Computed values

monoclinic zirconia, O vacancy neighboring Cl on the O site, charge +2, spin 1/2, on the O site with 3 Zr at a mean 2.09 Å and the O site with 3 Zr at a mean 2.09 Å, about C1 symmetry, nucleus: Zr with 6 O at 2.05 to 2.27 Å, with the most spin by PBEsol on HSE06 geometries (remark: not checked against measurements) → CQ(⁹¹Zr) -41.6 MHz